{"formula": "β-Si3N4(0001) surface bearing 6.0 OH and 6.0 NH per square nanometer", "case": "ordered monolayer of the silanetriol C7H10O3Si (O-H* + R-Si(OH)3 → O-Si(OH)2R* + H2O, R = benzyl)", "xc": "rev-vdW-DF2", "remark": "this kind of calculation missed its lab check; the silanes aren't cross-linked", "packing density with the lowest energy per molecule (out of 2 and 4) [molecules/nm²]": 2.00}
{"formula": "transition state of the gas-phase abstraction Rh(EtCp)(cod) + CH3 → Rh(cyclo[C(CH2CH2)CHCHCHCH])(cod) + CH4", "case": "doublet path; cod: 1,5-cyclooctadiene", "xc": "ωB97X-D3(BJ)", "C-H distance (breaking bond) [Å]": 1.32, "C-H Mayer bond order (breaking bond)": 0.53, "C-H distance (forming bond) [Å]": 1.37, "C-H Mayer bond order (forming bond)": 0.54}
{"formula": "isolated Sr atom on free-standing monolayer 1H-MoS2 with one ring bounded by three vacant S columns", "xc": "r²SCAN+rVV10", "remark": "not checked against measurements", "barrier to pass through the sheet from where it lands [eV]": 4.69}
{"formula": "polar Pca2₁ HfO2 containing Y on 12.5% of cation sites together with compensating O-site vacancies on 3.12% of O sites", "case": "(111) epitaxial film, biaxial strain of 0%, alloy modelled by one Hf28Y4O62 SQS, spatially uniform switching where the spacer layers turn polar and the polar layers turn into spacers", "xc": "r²SCAN+rVV10", "mean travel of the anions relative to the cations [Å]": 0.479, "effective charge of an anion over its travel [e]": -1.96}
{"formula": "Ga dangling bond back-bonded to three N atoms near the interface of SiO2 on the polar faces of GaN", "case": "0.7 Å into the GaN from interface 1, the Ga face, (0001), of GaN against SiO2, total charge 0, reaction: among the atoms of Ga-F + H2O, a step that breaks Ga-O, Ga-F and O-H and forms Ga-O, Ga-O and F-H", "xc": "r²SCAN", "remark": "one path at one site in one model; an end point may not be fully relaxed; may include a change elsewhere in the stack; not checked against measurements", "energy of the initial state relative to the neutral passivated site alone and H2O in the gas [eV]": -1.56}
{"formula": "amorphous In-Ga-Zn oxide (In:Ga:Zn = 2:1:1)", "case": "O atom (bonded to 1 In and 2 Ga; 2.60 Å from the defect) at interstitial H (charge -1; as H on metal; nearest metals Ga at 1.6 Å, In at 2.6 Å, Ga at 2.7 Å, Zn at 2.7 Å and Ga at 2.8 Å)", "xc": "LAK on r²SCAN geometries", "remark": "such values missed their lab check; a learned potential made the glass; usually not the lowest form at this charge; the sign means little, as η is near 1", "quadrupole coupling C_Q of ¹⁷O [MHz]": -3.38}
{"formula": "molybdenum phosphide", "sg": "P-6m2, No. 187", "case": "vacancy-mediated Zn diffusion, on the P sublattice, in a pair with one P vacancy", "xc": "PBEsol on r²SCAN geometries", "remark": "not checked against measurements", "solute-vacancy binding energy (positive if they attract) [eV]": -0.02}
{"formula": "α-quartz silica", "sg": "P3221, No. 154", "case": "H-C pair (H_i–C_Si), μ_tot(q = 0) = 1 μB, μ_tot(q = -1) = 0 μB, q = 0 in a metastable atomic configuration", "xc": "DD-r²SCAN", "remark": "one charge is never the lowest (negative U); the carrier moves to other atoms on the way, and a lower barrier may exist; such barriers missed their lab check, and real ones can be far lower", "Marcus capture barrier (hole capture at charge -1) [eV]": 1.07}
{"formula": "a-InGaZnO (In:Ga:Zn = 1:1:2)", "case": "O atom (bonded to 3 In and 1 Zn; 3.50 Å from the defect) at an O vacancy with one H 4.8 Å away (charge -1; as H on metal; the missing O was bonded to 1 In and 2 Zn; the metals nearest to the vacant site are In at 1.4 Å, Zn at 2.0 Å, Zn at 2.5 Å, Zn at 3.1 Å and Zn at 3.3 Å)", "xc": "HSE06 on r²SCAN geometries", "remark": "such values missed their lab check; a learned potential made the glass; metals trap two of the electrons, and in HSE06 such forms are almost never as stable as charge +1", "quadrupole coupling C_Q of ¹⁷O [MHz]": -2.37}
{"formula": "amorphous phase of As2Se3", "case": "reaction As-Se + H2 → As-H + H-Se of one molecule with one As-Se bond, single reaction site picked for a low TS: breaking bond 2.44 Å, first shell of attacked As 3 Se, first shell of leaving Se 2 As, angle at leaving atom 84°", "xc": "transition-state theory on r²SCAN+rVV10", "remark": "not checked against measurements; a learned potential made the glass; other bonds change too; no tunnelling or back reaction", "log10 of the prefactor in s⁻¹ (including the zero-point term, 900 °C)": 11.9}
{"formula": "amorphous phase of GeSe", "case": "reaction Ge-Se + HCl → Ge-Cl + H-Se of one molecule with one Ge-Se bond, at one Ge–Se bond (2.41 Å) chosen for its low-lying transition state, where the attacked Ge has 1 Se and 3 Ge neighbors and the leaving Se has 2 Ge neighbors and a bond angle of 113°", "xc": "PBE0-D3(BJ) on r²SCAN+rVV10 geometries", "remark": "a learned potential made the glass; the attacked bond doesn't fully break", "calculated gap of the cell at Γ (at the transition state) [eV]": 1.99, "calculated gap of the cell at Γ (in the product) [eV]": 1.96}
{"formula": "Be segregated at the Σ5 (310)[001] symmetric tilt grain boundary in fcc Cu", "case": "replacing the most tightly squeezed copper atom, one solute atom for every 0.81 nm²", "xc": "r²SCAN", "remark": "this method missed its lab check", "segregation energy from a substitutional site in bulk Cu (negative if bound) [eV]": -0.24}
{"formula": "O-doped layered hexagonal AlN, held flat, with O on 6.25% of anion sites and 2.08% of cation sites vacant for compensation", "case": "clamped to the wurtzite phase's (0001) plane at 0% biaxial strain, Al47N45O3 cell", "xc": "DFT-LDA", "remark": "not checked against measurements", "lattice constant a [Å]": 3.089, "lattice constant c [Å]": 4.332}
{"formula": "a-HfO2 (6.7 OH/nm²)", "case": "surface Hf atom (bonded to 6 O, and to O of the adsorbate; 3.0 Å below the adsorbate-free surface's top heavy atom) beside the adsorbed product of the step O-Hf(C5H5)(NMe2)2* + H2O → O-Hf(C5H5)(NMe2)(OH)* + HNMe2 (earlier: HfCp(NMe2)3 binds at O-H and loses NMe2 as HNMe2), adsorbate coverage of 0.84 per nm²", "xc": "r²SCAN ΔSCF on r²SCAN+rVV10 geometries", "remark": "its lab check passed, but had no case like this; one small patch, and a learned potential made the glass; its calibration, in a metal, may not carry over; the product may have lower forms; less sure for a transition metal in a compound", "core-level Hf 4f7/2 binding energy (from the vacuum level of the adsorbate-free surface, calibrated to one measured line) [eV]": 21.02}
{"formula": "hydroxylated hexagonal La2O3(0001) at a coverage of 10.0 OH per nm²", "case": "band of the bend of OH bonded to Hf and two La (the lower in wavenumber of 2 such; one mode per cell) at the reacting site after the step O-H* + O-HfCl3* → (O)2HfCl2* + HCl (earlier: HfCl4 binds at O-H and loses Cl as HCl), simulation cell of 1.2 nm²", "xc": "r²SCAN+rVV10", "remark": "such values missed their lab check in r2SCAN+rVV10; one of several forms of this termination; the product may have lower forms", "harmonic wavenumber [cm-1]": 601, "harmonic wavenumber with D in place of H [cm-1]": 446}
{"formula": "gaseous IrOI2", "case": "name: diiodooxoiridium", "xc": "G0W0@ωB97X-D3(BJ)//ωB97X-D3(BJ)", "remark": "not checked against measurements", "binding energy of occupied level 1 (counted from the highest, with levels of like energy grouped) [eV]": 8.9, "binding energy of occupied level 2 (counted from the highest, with levels of like energy grouped) [eV]": 9.1, "binding energy of occupied level 3 (counted from the highest, with levels of like energy grouped) [eV]": 9.2, "binding energy of occupied level 4 (counted from the highest, with levels of like energy grouped) [eV]": 9.7, "binding energy of occupied level 5 (counted from the highest, with levels of like energy grouped) [eV]": 10.0, "binding energy of occupied level 6 (counted from the highest, with levels of like energy grouped) [eV]": 10.2}